Fe₂ScO₄ (iron scandium oxide) in Imma, no. 74
functional: PBE
volume: 11.3 Å³/atom

MnSn₂ (manganese distannide) in I4/mcm, no. 140
functional: r²SCAN
shear modulus: 41 GPa
Young's modulus: 100 GPa

MnBO₃ in R-3, no. 148
functional: HSE06
largest atomic moment: 4.31 μB
magnetisation: 0.26 T
lead of parallel spins over the best other order: -3 meV per magnetic atom

KAsTeO₆ in P312, no. 149
functional: r²SCAN+rVV10
volume: 14.4 Å³/atom

BaCd2Sn2 in I4/mmm
functional: r²SCAN
density: 6.71 g/cm³
cohesive energy: 2.61 eV/atom
states at Fermi level: 0.187 per eV per atom

CsB₂F₇ in P-42₁m, no. 113
functional: PBE
theoretical least direct gap: 7.87 eV

AlB2-type beryllium diboride
functional: r²SCAN
volume: 7.1 Å³/atom

SrMg4SiSb2 in R-3m
functional: HSE06
theoretical band gap: 0.96 eV